Q: What does r²SCAN give for IrNi3Sc2 (space group R-3m)?
A: The volume is 14.2 Å³ per atom.

Q: What does the study of a defect (r2SCAN+rVV10, against HSE06's band edges) give for C on As's site in InAl2As3 (space group Cc)?
A: The defect's formation energy in mid-gap, under the growth that favours it is 1.33 eV.

Task: estimate the HSE06 result for AlMgO4Sc (space group P2/m).
Answer: calculated band gap 5.93 eV

Q: What does r2SCAN, against HSE06's band edges give for Fe at an interstitial site in triclinic tungsten trioxide (space group P-1)?
A: The defect's deepest level, from the nearer band edge is 1.19 eV.